DFT results

DFT-r2SCAN run on Y₃Au₂Al (space group P4/mmm) finished: average DOS within approximately ±0.4 eV of the Fermi level = 0.528 states/eV per atom
r2SCAN+SOC run on WPt₁₄Pd (space group P4/mmm), neutral Pd_Pt defect (site 3 of 5), 32-atom cell finished: average DOS within approximately ±0.4 eV of the Fermi level = 1.098 states/eV per atom